First-principles data

formula & space group & system & functional & remark & result \\
\hline
PtSrH4 & Immm & (0 0 1) surface, 7.0 Å thick & HSEsol & - & E_vac − E_CBM 3.88 eV \\
NiRuW2 & - & film, in (100) orientation,, film thickness ca. 8 Å, Miller indices {110} in the underlying tetragonal lattice, Ir substitution at the outermost Ni positions & vdW-DF-cx & - & WF 4.53 eV \\
In2PAs & P3m1 & Sb substituting for P (site 3 of 4), 1 in 12 & AM05 & doubtful: it includes the strain energy of another functional's geometry & substitution energy E_sub 0.34 eV \\
CrCoP2 & Pmc2_1 & (0 1 0) surface, 11.5 Å thick & PBEsol+DMFT & - & maximum dynamically screened moment of a d shell in the paramagnetic state 0.805 μB; largest instantaneous d-shell magnetic moment 2.101 μB; quasiparticle mass renormalization 1.733 \\